{"formula": "iron triantimonide skutterudite", "case": "Sn substituting for Sb, 1 in every 24 substituted", "xc": "DFT-PBEsol", "density of electronic states g(E) within roughly 0.4 eV on either side of the Fermi level [states/eV per atom]": 0.735, "spin polarization near EF [%]": -49.40, "M_tot per cell [μB]": 6.142, "maximum site-projected spin moment [μB]": 0.865}
{"formula": "trigonal Al3Cu4Ag3", "sg": "P3m1", "xc": "DFT-PBE", "density of electronic states g(E) within roughly 0.4 eV on either side of the Fermi level [states/eV per atom]": 0.252}
{"formula": "monoclinic NiTiHf2Si8", "sg": "Pm", "xc": "LAK", "density of electronic states g(E) within roughly 0.4 eV on either side of the Fermi level [states/eV per atom]": 0.240}
{"formula": "tetragonal Al4RhIr", "sg": "I4/mmm", "case": "neutral N interstitial, 24-site supercell", "xc": "DFT (LDA)", "density of electronic states g(E) within roughly 0.4 eV on either side of the Fermi level [states/eV per atom]": 0.308}